DFT results

With r2SCAN meta-GGA, we obtain for KNi₁₀Ge₅ (P4/mmm, #123) a compression modulus of 87 GPa.